Formula & Symmetry & Theory & Formation energy [eV per atom] \\
\hline
Cs2GeF6 & Fm-3m & PET-MAD-S 1.6 (machine-learned potential) & -3.0 \\